Computed values

Al3Zn in I4/mmm | DFT (PBEsol) | ΘD (elastic) 358.5 K
Al2CuSeTe3 in P1 | r2SCAN meta-GGA | ΘD (elastic) 174.7 K
Sn2Cu2Ba in C2/m | HSE06 hybrid DFT | ΘD (elastic) 238.4 K
ordered In0.75Ga0.25P0.5Sb0.5 in Pmm2 | DFT (PBEsol) | ΘD (elastic) 243.3 K
YSbO3 in R3m | DFT-LDA | ΘD (elastic) 298.1 K
TlCuGeS4 in I-4 | DFT (PBEsol) | ΘD (elastic) 229.5 K
LiFeSn2O6 in R3 | DFT (PBEsol) (remark: not the ground state) | ΘD (elastic) 479.0 K
Al2Ga2NP3 in C2 | PET-OMAD-S (machine-learned potential) | ΘD (elastic) 502.8 K
ordered In0.2Al0.8As0.6Sb0.4 in Imm2 | PET-OMAD-S (machine-learned potential) | ΘD (elastic) 287.7 K
Zn3Cd2MgTe6 in P3m1 | DFT (PBEsol) | ΘD (elastic) 188.2 K
HgCd2Be2Te5 in R3m | DFT (PBEsol) | ΘD (elastic) 186.5 K
PbCu2S2Se in Imm2 | DFT (PBEsol) | ΘD (elastic) 196.3 K
In2ZnSc in P4/mmm | HSE06 hybrid DFT | ΘD (elastic) 313.1 K
ordered Ga0.5Al0.5BN2 in Pm | PET-OMat-S (machine-learned potential) | ΘD (elastic) 1022 K
ordered ZnSe0.5Te0.5 in P3m1 | DFT (PBEsol) | ΘD (elastic) 241.1 K
TiScN2 in R-3m | DFT (PBEsol) | ΘD (elastic) 945.4 K
NiZn2Ba in R-3m | DFT (PBEsol) | ΘD (elastic) 202.8 K
Cs3RbPd2Se4 in C2 | PET-OMAD-S+D3(BJ) (machine-learned potential) | ΘD (elastic) 172.6 K
Nb3HfSe6 in R-3 | DFT (PBEsol) | ΘD (elastic) 278.6 K
AlGaZn in F-43m | DFT (PBEsol) | ΘD (elastic) 245.8 K
MoW2TaSi8 in Cmmm | DFT (PBEsol) | ΘD (elastic) 616.2 K
Ga5InP3As3 in P3m1 | DFT (PBEsol) | ΘD (elastic) 345.4 K
SnCdBr6 in R-3 | DFT (PBEsol) | ΘD (elastic) 165.4 K
Ca2Pd4SiGeSb2 in Amm2 | DFT (PBEsol) | ΘD (elastic) 226.1 K
SrMg2H6 in P4/mmm | optB86b-vdW | ΘD (elastic) 487.0 K
Pt4MoZr in Pmmm | DFT (PBEsol) | ΘD (elastic) 340.0 K
NaICl6 in R-3 | r2SCAN meta-GGA | ΘD (elastic) 173.6 K
ordered Ba2Zn0.5Cd0.5 in Cmmm | HSE06 hybrid DFT | ΘD (elastic) 137.2 K
CaCu2SiSe4 in I-42m | PBEsol+U+D4 | ΘD (elastic) 153.2 K
BiInS2 in R3m | DFT (PBEsol) | ΘD (elastic) 176.0 K
SnPb3S3Se in Pmmm | DFT (PBEsol) | ΘD (elastic) 230.0 K
BiAgLi2S4 in I-42m | DFT (PBEsol) | ΘD (elastic) 192.8 K